## cubic metallic rhodium (Fm-3m), (111) cleavage with Pt replacing Rh atoms at the fracture plane, Pt coverage 4.0 atoms nm⁻² or 1 per 4 primitive 1×1 cells, no net cell charge, cleavage through a 2.19 Å interlayer gap
PBEsol on rescaled r2SCAN geometries results
remark: not checked against measurements; may be of another magnetic state
change in the work of rigid separation from the pure host value, per platinum atom: -0.36 eV
ideal cleavage strength (rigid separation, estimated at the opening where the r2SCAN stress peaks): 36.6 GPa
relative change in peak traction compared with the pure crystal, estimated at the r2SCAN peak opening: -3.4 %

## cubic titanium mononitride (Fm-3m), (100) cleavage with Pt replacing Ti atoms at the fracture plane, Pt sheet, 2.79 per nm² or 1 per 4 primitive cells of the plane, charge-balanced cell, separation between atomic planes 2.12 Å apart, outermost atoms Ti and N on either side
PBEsol on rescaled r2SCAN geometries results
remark: not checked against measurements
change in the work of rigid separation from the pure host value, per platinum atom: -1.38 eV
ideal cleavage strength (rigid separation, estimated at the opening where the r2SCAN stress peaks): 26.1 GPa
relative change in peak traction compared with the pure crystal, estimated at the r2SCAN peak opening: -22.3 %